First-principles data

Calculations on a TiN(001)/a-ZrO2/TiN(001) stack (interface 1) with LAK (remark: one small model of the interface; the same calculation in HSE06 failed its lab check on electron barriers) yield a hole barrier from the Fermi level to the oxide's VBM of 3.36 eV.
With RPBE//rev-vdW-DF2, we obtain for the dissociation of adsorbed Cp into adsorbed cyclo[CCHCHCHCH] and an adsorbed H atom on the Si-terminated TaSi2(10-12) surface (remark: not checked against measurements) a reaction energy (each species adsorbed separately) of -0.14 eV.
Calculations on the reaction CH3CH(CH3)NC(CH3)O* → CH3C(CH3)NC(CH3)O* + H* on Cu(111) with rev-vdW-DF2 yield a C-H distance in the transition state (breaking bond) of 2.01 Å, a magnitude of the transition state's imaginary frequency (rigid slab) of 608 cm-1, a net Bader charge on the adsorbate in the transition state of -0.56 e and a zero-point correction to the forward barrier of -0.21 eV.
Calculations on an In atom (bonded to 6 O at 2.04 to 2.40 Å) in amorphous In-Ga-Zn-O (In:Ga:Zn = 3:1:1) (defect-free, quenched sample 3) with HSE06 on r²SCAN geometries (remark: such values missed their lab check, which had only other elements; a learned potential made the glass) yield a quadrupole coupling C_Q of ¹¹⁵In of 300 MHz.
Calculations on PH3(ads) → PH2(ads) + H(ads) on CoAl(110) with mixed Al/Co termination with harmonic transition-state theory on rev-vdW-DF2 (remark: this method missed its lab check on barriers; the saddle is mainly another motion than the bond's breaking) yield a log10 of the forward rate constant in s⁻¹ (200 °C) of 11.2, a log10 of the forward rate constant in s⁻¹ (300 °C) of 11.3, a log10 of the forward rate constant in s⁻¹ (400 °C) of 11.4, a log10 of the backward rate constant in s⁻¹ (300 °C, per site at unit coverages) of 2.0 and a log10 of the reaction probability per collision from the gas (300 °C) of 0.0.
Calculations on an O atom (bonded to 3 In at 2.08 to 2.17 Å; 6.4 Å into the amorphous In2O3 from the interface) in a stack of all-amorphous HfO2-on-In2O3 stack with r²SCAN ΔSCF on HSE06 geometries (remark: atoms' shifts narrowly missed their lab check; one small model of the interface) yield a core-level O 1s binding-energy shift (relative to the mean line inside the amorphous In2O3) of 0.00 eV.
With RPBE//rev-vdW-DF2, we obtain for the reaction Al(N(CH3)2)Cl2* → Al(N(CH3)2)Cl* + Cl* on Al-terminated RuAl(100) (remark: this method puts whole depositions too far uphill) a reaction energy (each species adsorbed separately) of 0.33 eV.
With r²SCAN+rVV10, we obtain for the removal of one surface atom as AlO(g) on O-covered Al(111) at a coverage of 10.9 O atoms/nm², starting from the clean surface (0.83 nm² cell) (remark: not checked against measurements; an upper bound) a removal energy (at the easiest site found, with any ligands taken from the surface) of 7.21 eV.